Computed values

Compound  Space group  System  Functional  Remark  Relative energy taking the C2 atomic ordering with 67% unlike-species pairs as zero [meV/atom]
GeSiS2Se2  P1  P1 order with 67% unlike pairs  GGA-PBE  doubtful: it includes the strain energy of another functional's geometry  -0.525
SnGe2O6  P1, no. 1  P1 chemical order, 67% hetero-pairs  r²SCAN  -  0.035